Within r²SCAN+rVV10 on rescaled rev-vdW-DF2 geometries, one C-for-Si substitution 0.5 Å deep in tetragonal WSi2(112) with Si termination (carbon relaxes away from the ideal site) (remark: the same calculation in rev-vdW-DF2 missed its lab check on pure metals) is found to have a formation energy of substitutional C at the Si site with respect to CH4(g) − 2 H2(g) and Si(s) of 3.41 eV and a ΔE_seg (this site minus the equivalent site at 4.4 Å depth) of -1.49 eV.